Simulation summary

According to PBE spin-spin tensor, SV⁰ in 3C-SiC with cap C and side Ge and back Ge at (−2, +2, +2)% strain has a zero-field splitting D of 1723 MHz and a ZFS parameter E of 42.1 MHz.